DFT results

Q: What does GGA-PBEsol give for substitutional vanadium on the Mg site in orthorhombic MgGeN2 (1 in 8)?
A: The total spin magnetic moment of the cell is 2.926 μB and the highest spin moment of any atom is 1.974 μB.

Task: estimate the GGA-PBEsol result for PbMn2O6 (P-31m) (remark: not the ground state).
Answer: heat of formation -1.49 eV per atom